Simulation summary

clean aluminum (111) surface, ordered monolayer of the phosphonic acid C11H25O3P (R-PO(OH)2 → RPO3H* + ½ H2, R = undecyl), packing density 3.63 molecules/nm², 1 per supercell by r2SCAN+rVV10 on rev-vdW-DF2 geometries (remark: not checked against measurements; a thicker slab binds a little more weakly) → energy change per molecule on reaction of the gas with the uncoated surface (negative if energy is released) -3.32 eV
oxygen vacancy (V_O) in the vicinity of the HfO₂/Ge(001) interface, 0.4 Å into the amorphous HfO₂ from interface 1, the upper (001) face of germanium against HfO₂ by HSE06 (remark: one site in one model; one charge is only metastable; includes a wider rearrangement of the stack; this method missed its lab check) → ε(0/-1) − E_VBM, Ge 1.04 eV
bare Ru(0001) surface, C atom (bonded to O and 2 C, and to Ru of the surface; C-O 1.39 Å, C-C 1.46 to 1.51 Å, C-surface Ru 2.32 Å; one of 2 alike) of intact adsorbed Ru(acac)3, θ = 0.63 nm⁻² by r2SCAN ΔSCF on r2SCAN+rVV10 geometries (remark: not checked against measurements; partly dissociated, with a bond stretched by over 18%) → XPS chemical shift of C 1s vs. C bonded to 4 H in CH₄(g) (adsorbate-free surface work function added) -0.59 eV, C 1s binding-energy shift excluding final-state relaxation, with the pre-adsorption surface work function added (reference: C bonded to 4 H in gas-phase CH₄) 3.93 eV, final-state (FS) term of the C 1s CLS (ref. C bound to 4 H in CH₄ gas, adsorbate-free surface WF added) -4.52 eV
amorphous indium gallium zinc oxide with an atomic ratio of In:Ga:Zn = 5:1:3, O atom (of a hydroxyl; neighbours In at 2.21 Å (which has 6 O), In at 2.24 Å (5 O), In at 2.37 Å (6 O); H at 0.992 Å; 0.99 Å from the defect) at interstitial H (charge +1; as a hydroxyl; nearest metals Ga at 2.5 Å, In at 2.6 Å, In at 2.6 Å, In at 2.9 Å and In at 3.1 Å) by HSE06 on r2SCAN geometries (remark: such values missed their lab check; a learned potential made the glass) → ¹⁷O C_Q -4.89 MHz, asymmetry parameter of the nuclear quadrupole interaction 0.51
indium zinc oxide (amorphous, 1 In per 5 Zn), Zn atom (bonded to 4 O; 3.60 Å from the defect) at an O vacancy (charge 0; the missing O was bonded to 1 In and 3 Zn; nearest metals Zn at 1.6 Å, Zn at 2.1 Å, Zn at 2.3 Å, In at 2.6 Å and Zn at 3.3 Å) by r2SCAN (remark: such values missed their lab check; a learned potential made the glass) → ⁶⁷Zn NMR quadrupolar coupling parameter C_Q 18.1 MHz, asymmetry parameter of the nuclear quadrupole interaction 0.73
reaction of RhCl₂I with HI to form RhClI₂ and HCl in the gas phase by collision-limit rate theory on ωB97M-V//ωB97X-D3(BJ) (remark: this method missed its lab check on rates; no saddle was found, and the real rate may be far lower; a ground state's spin is unsure; needs a change of spin, so may be far slower) → base-10 logarithm of an upper bound to the singlet-path bimolecular rate constant in cm³ molecule⁻¹ s⁻¹ at 100 °C in the high-pressure limit -9.6, base-10 logarithm of an upper bound to the singlet-path bimolecular rate constant in cm³ molecule⁻¹ s⁻¹ at 200 °C in the high-pressure limit -9.6, base-10 logarithm of an upper bound to the singlet-path bimolecular rate constant in cm³ molecule⁻¹ s⁻¹ at 300 °C in the high-pressure limit -9.5, base-10 logarithm of an upper bound to the singlet-path bimolecular rate constant in cm³ molecule⁻¹ s⁻¹ at 400 °C in the high-pressure limit -9.5
amorphous indium gallium zinc oxide with an atomic ratio of In:Ga:Zn = 1:1:2, O atom (bonded to 2 In and 2 Ga at 1.91 to 2.42 Å), melt-quench model no. 7, without defects by r2SCAN with semicore states (remark: such values missed their lab check; a learned potential made the glass; the sign means little, as η is near 1) → ¹⁷O C_Q 2.97 MHz
beta-Ga₂O₃, Ga-site Be next to Ga-site Be (Be_Ga–Be_Ga), charge -1, spin 1/2, on the Ga site with 4 O at a mean 1.84 Å and the Ga site with 4 O at a mean 1.84 Å, about Cs symmetry, nucleus: Ga with 6 O at 1.92 to 2.12 Å, 2.12 Å from the atom with the most spin by PBEsol on HSE06 geometries (remark: the sign means little, as η is near 1) → ⁶⁹Ga nuclear quadrupole coupling eQV_zz/h 12.8 MHz
homogeneous gas reaction in which CoH(PF₃)₃ oxidatively adds H₂ to afford CoH₃(PF₃)₃ by ωB97M-V//ωB97X-D3(BJ) (remark: this method missed its lab check on transition metals' reaction enthalpies) → enthalpy change from reactants to products at 298 K -79.7 kJ mol⁻¹, molar Gibbs energy change on reaction at 100 °C and a pressure of 1 bar -28.1 kJ mol⁻¹, molar Gibbs energy change on reaction at 200 °C and a pressure of 1 bar -14.0 kJ mol⁻¹, molar Gibbs energy change on reaction at 300 °C and a pressure of 1 bar 0.1 kJ mol⁻¹, molar Gibbs energy change on reaction at 400 °C and a pressure of 1 bar 14.2 kJ mol⁻¹
H_ad on the Si-terminated NbSi₂(101̄2) slab already carrying 11.7 O adatoms per nm², slab area 1.53 × 10⁻¹⁴ cm² per cell by rev-vdW-DF2 (remark: the surface itself rearranges; the layer has a lower arrangement that the search missed; may include a further rebuilding of the surface) → nearest surface Si distance from adsorbate H 1.64 Å, nearest surface Nb distance from adsorbate H 1.93 Å
zinc-blende InP, In-site Sb (Sb_In), total magnetic moment 0 μB for q = +2 and 1 μB for q = +1 by DD-r2SCAN → mass-weighted structural difference ΔQ = (Σ m_i ΔR_i²)^½ between charge states +2 and +1 1.90 amu^½ Å, largest atom displacement on changing charge state, +2/+1 0.11 Å
fluorinated monoclinic HfO2(-111), with 18.3 F per nm², reaction Hf* + 4 F* + N2H4(g) → Hf vacancy + HfF4(N2H4)(g) at a top Hf atom (originally bonded to 6 F; already out on the surface, 6.3 Å from its lattice site), in a rebuilt form of the surface, 1.31 nm² cell by rev-vdW-DF2//r2SCAN+rVV10 (remark: not checked against measurements; the surface has many rebuilt forms, and lower ones may exist; the surface is metastable, as it has a lower form) → overall reaction energy per atom removed 1.02 eV
bare (100) surface of Si₀.₅Ge₀.₅, p(2×2) reconstructed with tilted dimers, etch step (*Ge)2(*SiCl)GeCl → the surface without it + GeCl2(g) (GeCl2 leaving, with its neighbour's Cl; once the site has reacted with 1 Cl2), simulation box with 1.22 nm² in-plane area by r2SCAN+rVV10 (remark: one random arrangement of the alloy; the saddle covers only part of the step; the saddle may be that of another motion) → ΔZPE for the barrier (transition state minus initial state) -0.06 eV
Si(100)-(2×1), with one H on each dimer atom, C atom (in C5H7NiO2; bonded to 3 H and C; one of 2 alike) of the adsorbed product of the step Si-H* + Ni(acac)2 → Si-Ni(acac)* + Hacac, coverage 0.85 per nm² by r2SCAN ΔSCF on r2SCAN+rVV10 geometries (remark: its lab check passed, but had no case like this; the product may have lower forms) → E_B(C 1s) (adsorbate-free surface E_vac = 0, calibrated to one experimental line) 289.72 eV
sapphire (Al₂O₃), Al-site Ca next to a Cu interstitial defect (Ca_Al–Cuᵢ), charge +2, spin 1, about C1 symmetry, nucleus: O with 1 Cu at 1.87 Å, 3 Al at 1.88 to 2.10 Å and 1 Ca at 2.33 Å, 1.87 Å from the atom with the most spin by PBEsol on HSE06 geometries → Fermi contact hyperfine coupling a_iso of ¹⁷O -14.2 MHz, axial component of the ¹⁷O hyperfine tensor, (A∥ − A_iso)/2 -17.1 MHz, oxygen-17 quadrupole coupling constant (QCC) -3.74 MHz, net spin within the atom's Voronoi cell 0.196 electrons
cubic zinc-blende Al₀.₇₅Sc₀.₂₅N with 2.08% of the cations substituted by Zn and 2.08% by Zr, zero external stress, random alloy modelled by one Al₃₄Sc₁₂ZrZnN₄₈ SQS by HSE06 on r2SCAN+rVV10 geometries (remark: not checked against measurements) → valence band offset relative to the wurtzite phase (anion-aligned) 0.07 eV, conduction band minimum relative to that of the wurtzite phase, anion-aligned -0.94 eV
bare (100) surface of MgO, ordered monolayer of the sulfonic acid C4H10O3S (R-SO3H → RSO3* + H*, R = butyl, H* on a surface anion), packing density 3.25 molecules/nm², 2 per supercell by r2SCAN+rVV10 on rev-vdW-DF2 geometries (remark: this kind of calculation missed its lab check; such changes were mostly too negative) → ΔWF upon coating (vacuum-level offset, band bending not included) 1.40 eV
fluorinated bixbyite Y₂O₃(111) surface (3.1 bridging F/nm²), O atom (in C2H3O2; bonded to C, and to Y of the surface) of reacted acetic acid (split into C2H3O2 (on Y) and H (on O)), θ = 0.52 nm⁻² by r2SCAN+rVV10 (remark: other products may be lower) → r(O-C) 1.25 Å, distance from adsorbate O to the bonded surface Y atom 2.35 Å, z coordinate relative to the highest non-hydrogen atom of the slab without adsorbate 0.9 Å
Ag at the Σ5 (310)[001] symmetric tilt grain boundary in bcc W, replacing W, 1.26 solute atoms per nm² by PBEsol with spin–orbit coupling + Landauer transport (remark: the same calculation in r2SCAN missed its lab check on pure metals' clean boundaries; may not be converged) → additional specific resistance due to the solute 0.29 fΩ m², area-specific resistance 1.53 fΩ m², mean electron reflectivity 55.2 %, Landauer conductance divided by cross-sectional area 0.3617 ×10¹⁵ S/m²
HfF4(100), ligand transfer F* + HCOOH → HCOO* + HF, which hands HCOO to a top Hf atom (originally bonded to 6 F), 1.52 nm² cell by transition-state theory on rev-vdW-DF2//r2SCAN+rVV10 (remark: r2SCAN+rVV10 missed its lab check on barriers; the products lie above the transition state) → base-10 logarithm of the forward rate per unoccupied site in s⁻¹, from the gas at 1 Torr, 350 °C 2.1, log10 of the first-order rate constant in s⁻¹ for reaction of the adsorbed reactant at 150 °C -0.9, log10 of the first-order rate constant in s⁻¹ for reaction of the adsorbed reactant at 250 °C 1.7, log10 of the first-order rate constant in s⁻¹ for reaction of the adsorbed reactant at 350 °C 3.4
oxygen vacancy (V_O) in the vicinity of the GeO₂/Ge(001) interface, 2.1 Å into the amorphous GeO2 from interface 1, total charge 0, reaction: Ge-Ge + H2O → Ge-OH + H-Ge by r2SCAN + transition-state theory with a kT/h prefactor (remark: one path at one site in one model; r2SCAN's zero-point terms may not suit the hybrids; not checked against measurements) → log₁₀ of the forward reaction rate (s⁻¹) including zero-point energy at 125 °C -6.5, log₁₀ of the forward reaction rate (s⁻¹) including zero-point energy at 400 °C 1.7, log10(k_rev/s⁻¹) with zero-point energy correction at 125 °C 2.4, log10(k_rev/s⁻¹) with zero-point energy correction at 400 °C 6.9
cubic In₂O₃, O-site C next to In-site Sn (C_O–Sn_In), ground-state structure at each charge state q by DD-r2SCAN (remark: the pair may not be bound; the supercell may bias an open shell's anisotropy; not checked against measurements) → lowest principal elastic dipole moment at charge +2 and E_F = E_v (positive sign: defect expands the lattice) -2.2 eV, median eigenvalue of P_ij for q = +2 and E_F = E_v (positive = lattice expansion) 5.7 eV, largest principal value of the elastic dipole tensor in charge state +2 with the Fermi level at the VBM (positive for lattice expansion) 12.2 eV
hydroxylated m-HfO₂(1̄11) with 2.3 terminal and 2.3 bridging OH groups per nm², band of the skeletal bend at Si bonded to two C, N and O (2 modes per cell) at the reacting site after the step O-H* + SiMe2(NMe2)2 → O-SiMe2(NMe2)* + HNMe2, computational cell 1.3 nm² in area by PBEsol (remark: not checked against measurements; the product may have lower forms; less sure, as it couples to atoms that were held; rough, from few k-points) → infrared intensity per cell, sum of the two in-plane polarizations 26 km/mol
Y adatom on Mo(110) by RPBE (remark: the same calculation in r2SCAN+rVV10 missed its lab check on metal adatoms) → E_ads (vs. isolated atom, negative = bound) -4.460 eV